Calculated properties

Ca13Mg8Te7O42 (space group R3) | r2SCAN | volumetric mass density: 4.64 g/cc | energy above the lowest-energy combination of other phases: 30 meV per atom
ScSn₄ (space group Cmcm, #63) | PBEsol | volumetric mass density: 6.97 g/cc | DOS at EF: 0.56 per eV per atom